Calculated properties

Formula, System, Theory, Remark, ¹¹⁹Sn isotropic hyperfine parameter [MHz], Anisotropic part (A∥ − a)/2 of the ¹¹⁹Sn hyperfine interaction [MHz]
rutile SnO₂, "complex formed by indium replacing tin and interstitial hydrogen, charge +1, spin 1/2, about C1 symmetry, nucleus: Sn with 6 O at 2.04 to 2.09 Å, 4.91 Å from the atom with the most spin", DD-PBE0 on HSE06 geometries, the isotropic part lacks core polarization, 13.3, -0.68